compound & case & functional & remark & ¹¹⁵In quadrupole coupling C_Q (eQV_zz/h) [MHz] & EFG tensor asymmetry \\
\hline
amorphous In-Ga-Zn-O (In:Ga:Zn = 5:1:6) & In atom (bonded to 6 O at 2.08 to 2.24 Å), sample 3, generated by quenching, no defect introduced & DFT (r2SCAN) & such values missed their lab check, which had only other elements; a learned potential made the glass & -87 & 0.46 \\